Simulation summary

AgYCaS3 (space group C2/m) was studied in HSE (remark: without LO-TO splitting), where its maximum zone-center phonon frequency (no LO-TO splitting) equals 323 1/cm.
Zr3GeO8 (space group I-42m) (+2.25% shear strain between [001] and [110]) was studied in GGA-PBEsol (remark: without LO-TO splitting), where its maximum zone-center phonon frequency (no LO-TO splitting) equals 737 1/cm.
lead selenide (space group P4/nmm) was studied in r2SCAN+rVV10 (remark: without LO-TO splitting), where its maximum zone-center phonon frequency (no LO-TO splitting) equals 112 1/cm.
GaAlMg3Se6 (space group R3m) (-1.5% uniaxial strain along [1-100]) was studied in r2SCAN+D3(BJ) (remark: without LO-TO splitting), where its maximum zone-center phonon frequency (no LO-TO splitting) equals 374 1/cm.
Within PET-OMAD-S (machine-learned potential), ordered Ta0.5Nb0.5Co2Al3 (space group I4/mmm) (-1% biaxial strain in the (100) plane) (remark: without LO-TO splitting) is found to have a maximum zone-center phonon frequency (no LO-TO splitting) of 399 1/cm.
Within AM05, MgZn3Se4 (space group R3m) (remark: without LO-TO splitting) is found to have a maximum zone-center phonon frequency (no LO-TO splitting) of 321 1/cm.
Within r²SCAN, Cu8Ir (space group I4/mmm) (-0.75% uniaxial strain along [110]) (remark: without LO-TO splitting) is found to have a maximum zone-center phonon frequency (no LO-TO splitting) of 244 1/cm.
Within MACE-MPA-0 (machine-learned potential), CuCaGeH (space group P4/nmm) (remark: without LO-TO splitting) is found to have a maximum zone-center phonon frequency (no LO-TO splitting) of 834 1/cm.
Within r²SCAN, MnP-type platinum silicide (+2% uniaxial strain along [001], other dimensions held) (remark: without LO-TO splitting) is found to have a maximum zone-center phonon frequency (no LO-TO splitting) of 400 1/cm.
ordered Ga0.5Al0.5P (space group R3m) (+0.75% biaxial strain in the (0001) plane) was studied in PET-OMAD-S (machine-learned potential) (remark: without LO-TO splitting), where its maximum zone-center phonon frequency (no LO-TO splitting) equals 425 1/cm.
Ga2MgSe3Te (space group P1) (+1.5% uniaxial strain along [010], other dimensions held) was studied in GGA-PBEsol (remark: without LO-TO splitting), where its maximum zone-center phonon frequency (no LO-TO splitting) equals 270 1/cm.
Al2Ga2In3N7 (space group I-4m2) was studied in GGA-PBEsol (remark: without LO-TO splitting), where its maximum zone-center phonon frequency (no LO-TO splitting) equals 722 1/cm.